Crystal	Space group	Case	Method	Total magnetic moment per atom [μB/atom]	measured
Fe₂Pt₅Ni₃ intermetallic	C2/m	+1% [010] uniaxial strain	PBEsol	0.9	-
ScVO3	Pnma	-	PBEsol	0.4	-
GdFe₄Al₈ intermetallic	I4/mmm	-	PBE+U	0.1	-
L10 NiPt	P4/mmm	-1.2% isotropic strain within the (100) plane	HSE06	0.7	unstrained NiPt (disordered, Fm-3m): saturation moment per atom = 0.25 μB (disordered, vibrating sample magnetometer)
magnesium vanadium oxide (MgV₂O₅)	Cmcm	+2.4% strain along the [001] axis, no transverse cell relaxation	HSE06	0.2	-
Co₃PdNi₂ intermetallic	Amm2	-	r2SCAN	1.3	-
CoRuAl6	R3m	-	r2SCAN	0.3	-
MnRh₅Cu₂ intermetallic	I4/mmm	-	HSEsol	0.4	-